Calculated properties

rev-vdW-DF2 run on reaction Ir(MeCp)(chd)* → Ir(cyclo[C(CH2)CHCHCHCH])(chd)* + H* on Ir(111) precovered with 5.6 CO per nm², 1.61 nm² cell, chd: 1,3-cyclohexadiene finished: r(C···H) of the scissile bond in the transition structure = 1.46 angstrom, absolute value of the transition-state imaginary frequency, frozen slab = 834 cm^-1, net Bader charge of the adsorbate at the transition state = 0.42 e, zero-point vibrational energy correction to the forward reaction barrier = -0.14 eV
rev-vdW-DF2 run on surface reaction C5H4(C2H5)* + O* → cyclo[C(CHCH3)CHCHCHCH]* + OH* on the (100) facet of Rh (remark: a lower path, on which other bonds change too, may exist) finished: r(C···H) of the scissile bond in the transition structure = 1.35 angstrom, hydrogen-oxygen distance in the activated complex (bond being formed) = 1.20 angstrom, absolute value of the transition-state imaginary frequency, frozen slab = 1082 cm^-1, net Bader charge of the adsorbate at the transition state = -0.71 e, zero-point vibrational energy correction to the forward reaction barrier = -0.12 eV